Formula, System, Theory, Remark, ¹¹⁵In quadrupolar coupling constant C_Q [MHz]
low-density amorphous InGaZnO4 (4.75 g/cm³), "In atom (bonded to 5 O at 2.00 to 2.43 Å), pristine, quenched model 6", LAK on r2SCAN geometries, "such values missed their lab check, which had only other elements; a learned potential made the glass", -340